Within phonons at Γ and the response to a field (r²SCAN), AgInSiTe4 (space group I-4) (temperature: 900, bands: hse06, carriers: electrons, doping: 19) is found to have a static dielectric constant εs (AMSET input) of 11.6 and a polar phonon effective energy ħω_eff of 19 meV.
Within phonons at Γ and the response to a field (r²SCAN+U), Tl2Ni2O7 (space group C2) is found to have a static dielectric constant εs (AMSET input) of 15.9 and a polar phonon effective energy ħω_eff of 22 meV.